First-principles data

HISS gives a Si dangling bond (backed by two Ge and one Si) with Al in place of the Si near the interface of HfO2/SiO2 on Si0.75Ge0.25(001) strained to Si (0.6 Å deep in Si0.75Ge0.25 from interface 4, the bottom (001) face of Si0.75Ge0.25 in contact with SiO2) (remark: one site in one model; the defect moves or rebonds away from this site; a hybrid's energy for a metal is a doubtful reference; not checked against measurements) a passivation reaction energy (negative if exothermic) exchanging atoms with fcc Al and Si (Fermi level at mid-gap of Si0.75Ge0.25) of -0.26 eV.